Computed values

Calculations on hafnium-site titanium (Ti_{Hf}) in ferroelectric orthorhombic hafnium(IV) oxide (spin-polarized, total moment 0 μB at charge state 0 and 1 μB at charge state -1) with HISS (remark: such values missed their lab check) yield an emission FWHM at 0 K for electron capture in charge state 0 of 0.62 eV and an emission FWHM at 0 K for hole capture in charge state -1 of 0.56 eV. Calculations on HCHO adsorbed on α-cristobalite SiO2(101) with 2.4 OSiMe3 and 2.4 OH per nm² (coverage 0.61 per nm², reacted: C2H5O (with CH3 from the surface, on Si)) with rev-vdW-DF2//r²SCAN+rVV10 (remark: not checked against measurements; one of several forms of this termination; other products may be lower) yield a reactive adsorption energy from the gas (negative if exothermic) of -2.24 eV. With LAK on r²SCAN geometries, we obtain for an In atom (bonded to 6 O; 3.88 Å from the defect) at an O vacancy holding two H (charge 0; as two H on metals; the missing O was bonded to 2 In, 1 Ga and 1 Zn; nearest metals Ga at 2.0 Å, In at 2.4 Å, Zn at 2.4 Å, In at 2.5 Å and In at 3.2 Å) in amorphous In-Ga-Zn oxide (In:Ga:Zn = 4:1:1) (remark: such values missed their lab check, which had only other elements; a learned potential made the glass) a C_Q (e²qQ/h) of ¹¹⁵In of 134 MHz. Calculations on a trivalent silicon defect bonded to three Si atoms near the interface of HfO2/SiO2 on Si(001) (0.4 Å into the Si from interface 1, the upper (001) face of Si against SiO2, total charge +1, reaction: Si-H → bare Si + H in a nearby bond) with r²SCAN + harmonic transition-state theory (remark: one path at one site in one model; the products have a lower arrangement; only H's modes are counted; no tunnelling; the same calculation in HSE06 missed its lab check) yield a ratio of reverse rate constants for H and D, kr(H)/kr(D), at 125 °C of 2.0 and a ratio of reverse rate constants for H and D, kr(H)/kr(D), at 400 °C of 1.6. With DD-PBE0 on HSE06 geometries, we obtain for silicon-site copper (Cu_{Si}) in sinoite (disilicon dinitride oxide) (charge +1, spin 2, about C1 symmetry, nucleus: Si with 1 O at 1.61 Å and 3 N at 1.70 to 1.76 Å, 3.0 Å from the atom with the most spin) a Voronoi spin population of the atom of 0.000 electrons. Calculations on a parallel bilayer of BN midway between Ab Bc and Ab Ca stacking (biaxial strain of -4%, stacking sequence read from the bottom up, capital letters denote anions) with r²SCAN+rVV10 (remark: not checked against measurements) yield an energy relative to Ab Bc stacking of 3.83 meV per unit cell and a vertical separation between the closest atomic planes of neighboring layers of 3.315 angstrom. With r²SCAN+rVV10, we obtain for the reaction Cl* + H* → HCl(g) (recombinative desorption; both atoms leave one Si atom) with both atoms from the first of two neighbouring top atoms that aren't dimerised (SiH-Cl and SiH-H) on Si(001)-2×1, otherwise covered with H, at −3.0% in-plane strain (surface supercell of 2.22 nm²) (remark: not checked against measurements) a reaction energy with products at infinite separation of 2.35 eV, a ΔE(ads. products), pre-desorption reaction energy of 2.07 eV and a desorption energy of the gaseous product of 0.28 eV. Calculations on the reaction SiN(CH3)2* + H* → HN(CH3)2* + Si* on Si-terminated C54-TiSi2(111) with optB88-vdW//rev-vdW-DF2 (remark: the same calculation in rev-vdW-DF2 missed its lab check; the saddle is only one stage's, and another may be higher; DFT didn't follow the whole path) yield an activation energy relative to the separately adsorbed reactants of 1.02 eV. Calculations on Ir (iridium) (Fm-3m) (under [111] uniaxial compressive stress) with r²SCAN (remark: past the first instability in r2SCAN) yield a lateral strain ε_lat normal to the plane containing the load axis and [1-10] at 10% longitudinal compressive strain of 3.3 %, a lateral strain ε_lat normal to the plane containing the load axis and [1-10] at 12% longitudinal compressive strain of 4.5 %, a lateral strain ε_lat normal to the plane containing the load axis and [1-10] at 14% longitudinal compressive strain of 6.2 %, a lateral strain ε_lat normal to the plane containing the load axis and [1-10] at 14.5% longitudinal compressive strain of 6.7 %, a lateral strain ε_lat normal to the plane containing the load axis and [1-10] at 16% longitudinal compressive strain of 8.3 % and a lateral strain ε_lat normal to the plane containing the load axis and [1-10] at 18% longitudinal compressive strain of 14.1 %. Calculations on gaseous ZnEt2(SMe2) (name: (dimethyl sulfide)diethylzinc) with ωB97M-V without VV10//ωB97X-D3(BJ) yield a dipole moment of 2.97 D. Calculations on near-interface H interstitial in Si4O5N2/Si(001) (depth 0.9 Å in Si (interface 1), bonded to 1 N in charge state +1 and to 1 Si in charge state -1) with r²SCAN (remark: one site in one model; a lower state of another sort isn't counted; its depth differs with its charge; the same calculation in HSE06 missed its lab check) yield an effective Hubbard correlation energy U of the defect at charge 0 of -1.18 eV. Calculations on one HCl molecule in OSG (SiCOH) with a Si-CH2-Si to Si-O-Si ratio of 1:3 (Si32C16O48H32 cell) (lowest-energy site in one cell, centered 2.56 Å from the nearest atom of the pristine glass, shortest contact H–O 1.74 Å) with rev-vdW-DF2 on r²SCAN+rVV10 geometries (remark: not checked against measurements; the glass is a bond-switching model) yield a solution energy (relative to the free gas, negative if bound) of -0.45 eV. With r²SCAN-D4//ωB97X-D3(BJ), we obtain for the dissociation of an isolated InFBr2 molecule into InFBr and Br⁻ upon capture of a free electron (remark: not checked against measurements) a thermodynamic energy threshold E_thr at 0 K of -0.22 eV. With r²SCAN+rVV10, we obtain for an unsupported orthorhombic TiO2(110) film (α-PbO2 type, Pbcn, 6 cation layers) (clean slab, indexed to a 4.5 × 5.5 × 4.9 Å bulk cell) (remark: not checked against measurements; the k-mesh can miss a band edge) an E_vac − E_VBM averaged over both surfaces of 7.50 eV, a depth of the conduction band minimum below the vacuum level, averaged over both faces of 4.46 eV and a computed energy gap (counting any surface states) of 3.0 eV. Calculations on Y_Al at the ISF on the (111) plane in AlSb (aluminium antimonide) (F-43m) (net charge 0, measured from its energy on the bulk site) with HSE06 on r²SCAN geometries (VASP) (remark: not checked against measurements) yield an E_seg (hexagonal stacking, 0.5 Å from the fault midplane toward the cation face) of -0.119 eV and a relative energy of the site in a hexagonally stacked layer 3.1 Å from the fault centre towards the anion-terminated face of -0.047 eV. Calculations on the reaction Mo(NMe2)4 → C8H23MoN4* + H* (by C-H scission; Mo(NMe2)4 = tetrakis(dimethylamido)molybdenum) at a full inhibitor layer of acetic acid (bound by AcOH → C2H3O* + O* + ½ H2; 3.9 per nm²) on bare Mo(110) (1.54 nm² cell) with r²SCAN+rVV10 (remark: an unconfirmed saddle) yield a d(C–H) of the reacting pair at the TS of 1.69 angstrom, a d(H–Mo) of the reacting pair at the TS of 2.12 angstrom and a d(C–Mo) of the reacting pair at the TS of 3.23 angstrom.